Simulation summary

## rutile TiO$_2$ with 2 In_Ti and 2 Li_i per 8-f.u. cell, space group C2, lowest-energy configuration sampled, fully relaxed at zero pressure, a ≤ b in the parent rutile frame
PBEsol on r²SCAN+rVV10 geometries results
remark: this method missed its lab check
aa component of the electronic dielectric tensor: 5.59
ε$_∞$ (E ∥ b): 5.72
ε^∞_cc: 6.53

## clean W(110) surface, reaction Hf(NMe2)4 → C8H23HfN4* + H* (by C-H scission; Hf(NMe2)4 = tetrakis(dimethylamido)hafnium) at a full inhibitor layer of trimethoxy(phenyl)silane (bound by SiPh(OMe)3 → SiC9H13O3* + ½ H2; 1.3 per nm²), 1.48 nm² surface unit cell, gas-phase pressure of 10 Pa
transition-state theory on r²SCAN+rVV10 results
remark: not checked against measurements; assumes that the H is carried off; other bonds change too; with estimated vibrations
log10 of the net rate per site in s⁻¹ at 150 °C, ignoring competing reactions: -1.9
log10 of the net rate per site in s⁻¹ at 250 °C, ignoring competing reactions: -2.8
log10 of the net rate per site in s⁻¹ at 350 °C, ignoring competing reactions: -3.4

## gas-phase ion-pair formation e⁻ + Al(OMe) → Al⁺ + OCH3⁻ + e⁻
B2GP-PLYP-D3(BJ)//ωB97X-D3(BJ) results
remark: not checked against measurements
thermodynamic threshold (T = 0 K): 9.43 eV

## amorphous In-Zn oxide (In:Zn = 1:3), O atom (bonded to 1 In and 3 Zn; 3.63 Å from the defect) at interstitial H (charge -1; as H on metal; nearest metals Zn at 1.6 Å, Zn at 1.9 Å, In at 2.7 Å, Zn at 2.9 Å and Zn at 2.9 Å)
r2SCAN results
remark: not checked against measurements; a learned potential made the glass; usually not the lowest form at this charge; includes a lasting rearrangement of the glass; without the cell's charged background, about 0.2 eV higher per unit of positive charge; with the core hole its sign may differ
initial-state contribution to the O 1s binding energy shift from the average over O atoms in the defect-free film: -0.17 eV
O 1s BE shift (initial state only, same atom, defective minus pristine): 0.01 eV